r2SCAN+SOC run on La2Ni2In in Pbam, r2SCAN structure, axes c < a < b finished: vF (Fermi-surface average) = 3.48 ×10⁵ m/s
DFT-HSE06 run on Sc3P in Pnma, r2SCAN structure, axes c < a < b finished: vF (Fermi-surface average) = 2.21 ×10⁵ m/s
DFT-PBEsol run on Nb2Te3 in C2/m, r2SCAN structure, axes b < c < a (remark: without dispersion, so weakly bound layers or chains may lie too far apart) finished: vF (Fermi-surface average) = 2.41 ×10⁵ m/s
LAK run on Pb2P3O10 in Cm, r2SCAN structure, axes c < a < b finished: vF (Fermi-surface average) = 1.88 ×10⁵ m/s